r2SCAN+U predicts that FrV(SO4)2 (P-3) has a V_zz at the Fr nucleus of 7.70 ×10²¹ V/m², a francium electric field gradient (EFG) asymmetry parameter of 0.00, a V_zz at the V nucleus of 7.58 ×10²¹ V/m², a vanadium electric field gradient (EFG) asymmetry parameter of 0.00, a V NQCC (absolute value) of 9.53 MHz and a highest zero-field quadrupole resonance frequency of the V nuclei of 2.04 MHz.

r2SCAN+rVV10 predicts that CsYGeI6 (P312) has a V_zz at the Cs nucleus of -3.74 ×10²¹ V/m², a cesium electric field gradient (EFG) asymmetry parameter of 0.00, a Cs NQCC (absolute value) of 0.310 MHz, a highest zero-field quadrupole resonance frequency of the Cs nuclei of 0.066 MHz, a V_zz at the Y nucleus of -0.067 ×10²¹ V/m² and an yttrium electric field gradient (EFG) asymmetry parameter of 0.00.